First-principles data

Formula & Symmetry & System & Method & Remark & Result \\
\hline
CsLiGeF6 & No. 149 & - & optB88-vdW & doubtful & hole effective mass m_h* harmonically averaged over directions 3.294 mₑ \\
Cu3Zn2Al & No. 65 & lattice fixed to that of Au3Zn2Al & DFT-PBEsol & without LO-TO splitting & highest Γ-point phonon frequency 193 cm⁻¹ \\